Computed values

We ran r2SCAN on Cd3Th(0001) surface [#194] (9.8 Å slab) and found that its average distance from each atom to its closest neighbor is 3.057 Å, its height difference between the highest and lowest nuclei in the film is 7.516 Å and its minimum interatomic distance is 2.997 Å.